Within DFT-LDA, Al1 Cu1 Ni2 [No. 119] is found to have a density of states within about 0.2 eV of the Fermi level of 0.513 states/eV per atom and a mean Fermi velocity of 4.759 10⁵ m/s.

A neutral Au vacancy in Au2 Cu1 Mg3 Y3 [No. 157] (27-atom supercell, elemental reference states) was studied in r²SCAN, where its defect formation energy equals 2.66 eV.

A (110)-oriented film of Ga1 Ni2 Zr1 (≈8 Å thick, Ga → Ge substitution at the outermost Ga sites) was studied in AM05, where its work function equals 3.37 eV.

the Ag2 Ba1 Y1(1 1 0) surface [No. 123] (thickness t = 10.6 Å) was studied in DFT-LDA, where its density of states within about 0.2 eV of the Fermi level equals 0.946 states/eV per atom.

A Zr-on-Sr substitution in Mg5 Sr1 [No. 123] (sublattice concentration 1/9) was studied in MGGAC (remark: doubtful), where its density of states within about 0.4 eV of the Fermi level equals 0.390 states/eV per atom.

The (100) surface of Ta6Ru5Rh [C2/m] (12.5 Å film) was studied in r²SCAN, where its surface energy equals 3.04 J/m2.

Fe substituting for Ti (site 2 of 2) in HfTi2SiO8 [Cmm2] (1 in 4) was studied in DD-r2SCANH (remark: doubtful: the moment doesn't fit the electron count, so bands are partly filled on this k-mesh), where its computed widest gap near the Fermi level equals 0.843 eV, its computed gap between filled and empty levels equals 0.000 eV, its net spin moment of the cell equals 3 μB and its largest spin moment on one atom equals 2.935 μB.

the Ni1 Zr3(1 1 0) surface [No. 63] (thickness t = 12.3 Å) was studied in HSEsol, where its work function equals 3.48 eV.